Calculated properties

| Crystal | Space group | System | Functional | Remark | Result |
|---|---|---|---|---|---|
| C | Fd3̄m | Se substitutional (Se_C), charge +1, spin 1/2, about Cs symmetry, nucleus: C with 3 C at 1.50 to 1.53 Å and 1 Se at 1.79 Å, 1.79 Å from the atom with the most spin | r2SCAN on HSE06 geometries | in a test radical the isotropic part was over 25% off the all-electron value | isotropic HFCC for ¹³C 76.8 MHz; anisotropic ¹³C HFC A_aniso (A∥ = A_iso + 2A_aniso) 12.5 MHz |
| 4H-CSi | - | Al substitutional on Si next to C on the Si site (Al_Si–C_Si), 4H polytype, charge 0, spin 1/2, on the quasi-cubic site of Si and the quasi-cubic site of Si, about C1 symmetry, nucleus: C with 4 Si at 1.88 to 1.90 Å, 2.99 Å from the atom with the most spin | HSE | - | isotropic HFCC for ¹³C 9.51 MHz; anisotropic ¹³C HFC A_aniso (A∥ = A_iso + 2A_aniso) 9.16 MHz; net spin within the atom's Voronoi cell 0.081 electrons; s-projected spin magnetization within the atom's PAW sphere 0.003 electrons; PAW-sphere p spin population of the atom 0.050 electrons |